Simulation summary

r²SCAN predicts that the (10-10) surface of Ti6CoS2 (space group P-62m) (17.3 Å film) has a net magnetization of 0.14 Bohr magnetons per atom.
r²SCAN+D3(BJ) predicts that the (100) surface of Ga2AsSb (space group P21) (11.4 Å film) has a γ_surf of 0.44 J/m2.
HSE06 predicts that the (10-11) facet of ZrGe2O6 (space group P-31m) (slab thickness = 12.4 Å) has a mean nearest-neighbor separation of 1.863 Å, an extent of the slab's atomic coordinates along the surface normal of 11.56 Å and a min. internuclear distance of 1.782 Å.
HSE06 predicts that a neutral V vacancy (14-fold site) in V4W3Cr (space group P4/mmm) (32-atom cell, from the pure elements) (remark: doubtful: it includes the strain energy of another functional's geometry) has an E_f of 4.42 eV.
TASK gives the Sb_Te defect (site 1 of 3) in HgCd3SeTe3 (space group P1) (on 1 of 12 sublattice sites) a calculated largest energy gap near the Fermi level of 0.694 eV and a calculated gap between the highest occupied and lowest unoccupied levels of 0.000 eV.
HSE06 predicts that the Ag_Mg defect in Y3Mg4Sr (space group P4/mmm) (on 1 of 16 sublattice sites) (remark: doubtful: it includes the strain energy of another functional's geometry) has a substitution energy E_sub of -0.28 eV.
MEAM (force field) gives NiFe4Mn2 (space group Imm2) a volume of 11.9 Å³ per atom.
r²SCAN+rVV10 predicts that the Co_Fe defect in Fe2MgBa3O9 (space group P-3m1) (on 1 of 6 sublattice sites) has a total spin moment ms of the cell of 3 μB and a highest spin moment of any atom of 3.045 μB.
HSE06 gives a neutral O vacancy (next to 1 Mo) in MoIn2SbO8 (space group Cmmm) (24-atom cell) (remark: not the ground state) a calculated largest energy gap near the Fermi level of 1.067 eV, a calculated gap between the highest occupied and lowest unoccupied levels of 1.067 eV, a total spin moment ms of the cell of 2 μB and a highest spin moment of any atom of 0.577 μB.
PET-OMat-S (machine-learned potential) gives SnVO4 (space group I41md) a Voigt–Reuss–Hill shear modulus of 90.26 GPa, an E_VRH of 234.8 GPa, a c11 of 400.3 GPa, a c12 of 20.49 GPa, a c13 of 143.4 GPa and a c33 of 366.7 GPa.
r²SCAN predicts that a neutral Pt vacancy in Rb2PtH4 (space group P42/mnm) (56-atom cell) has a displacement d_max of the most displaced host atom of 2.482 Å.
GGA-PBEsol predicts that the (100) facet of Pt2MgCa2 (space group Immm) (slab thickness = 8.6 Å) has an E_vac − EF of 3.30 eV.
r²SCAN gives a neutral Ba vacancy in BaMg2Sb2 (space group I4/mmm) (45-atom cell, from the pure elements) (remark: doubtful) an E_f of 4.03 eV.
HSE06 gives Hf2PbBaO6 (space group Amm2) a calculated largest energy gap near the Fermi level of 5.074 eV and a calculated gap between the highest occupied and lowest unoccupied levels of 5.074 eV.
r²SCAN+D3(BJ) gives Cu substituting for Mg (site 2 of 2) in Mg3Zn5O8 (space group Fmm2) (1 in 6) a length of lattice vector a of 6.919 Å, a b of 8.571 Å, a unit-cell parameter c of 11.93 Å, a ⟨dNN⟩ (dopant site, 5-fold coordination) of 2.034 Å and an atomic volume change ΔΩ/Ω0 of -0.051 %.
r²SCAN gives the neutral Va_Sb defect in Au4SrSb (space group F-43m) (supercell of 24 atoms) an average outward displacement of the defect's nearest neighbors of -0.039 Å and a displacement d_max of the most displaced host atom of 0.119 Å.